CoIrAl (F-43m), spins 120° spiral
functional: LDA
average DOS within approximately ±0.4 eV of the Fermi level: 1.215 states/eV per atom
largest on-site spin moment: 1.425 μ_B
ΔE with respect to the parallel-spin start: 140.9 meV per Co atom

W₄CoP (No. 124)
functional: GGA-PBEsol
E_form: -0.18 eV atom⁻¹

FeNi₄Ga₃ (No. 123)
functional: PBEsol+DMFT
highest long-lived on-site d-electron moment in the paramagnetic (PM) phase: 2.474 μ_B
largest instantaneous d-shell magnetic moment: 2.710 μ_B

UAsS (I4/mmm)
functional: GGA-PBEsol
transverse elastic wave velocity in the polycrystal: 2.473 km s⁻¹
Θ_D (elastic): 306.4 K

Sr2RuCuZn6 (C2/m), +1% biaxial strain in the (001) plane
functional: PET-OMat-S (machine-learned potential)
volume: 21.4 Å^3/atom

Ge₅STe₄ (No. 166)
functional: MACE-MPA-0 (machine-learned potential)
volume: 25.6 Å^3/atom

Cs2InCl5 (P4/mmm), -0.5% uniaxial strain along [100]
functional: HSE
theoretical lowest direct band-gap energy E_dir: 4.397 eV
E(ε) − E(0): 0.048 meV atom⁻¹
uniaxial stress σ (positive in tension): -0.086 GPa

Mo₆MnFeAl₄C₄ (No. 8), +2.4% axial strain along [010] at fixed cross-section
functional: GGA-PBEsol
average nearest-neighbour interatomic distance: 2.208 Å
shortest center-to-vertex distance in the Mn coordination polyhedron: 1.938 Å
maximum first-shell Mn–neighbour separation r_max: 1.957 Å